Computed values

CsMnSe₂ (No. 119)
functional: DFT (r2SCAN)
formation energy: -0.98 eV per atom

Fe6Co2Al (P-3m1), double counting: fixed, bands: r2scan, kelvin: 600
functional: r²SCAN+DMFT at 600 K with a fixed double counting, paramagnetic
Eg (DMFT, paramagnetic): 0.0 eV
maximum single-axis long-lived local moment of the paramagnetic phase from DMFT: 2.28 μ_B
largest instantaneous local magnetic moment along one axis from DMFT: 2.59 μ_B

CoMo₄W₃ (No. 229)
functional: DFT (r2SCAN)
average volume per atom: 15.3 Å^3/atom

Al₂FeRh (No. 123)
functional: DFT (r2SCAN)
largest atomic magnetic moment: 2.14 μ_B
magnetic polarization J: 0.00 T
modulus of the electron spin polarization P(EF): 0.00 %
ferromagnetic stabilization energy relative to the lowest competing magnetic order: -48 meV per magnetic atom

N₈NiTi₇ (No. 11)
functional: DFT (r2SCAN)
average volume per atom: 9.9 Å^3/atom

As₂Pd₃S₆ (No. 146)
functional: rev-vdW-DF2
mass density: 4.68 g/cc
energy above the lowest-energy combination of other phases: 46 meV atom⁻¹

Ca3(BO3)2 (R-3c)
functional: GW (G0W0@r²SCAN)
calculated E_gap: 7.93 eV

Tl5Si2 (Cmmm)
functional: DFT (r2SCAN)
calculated E_gap: 0.00 eV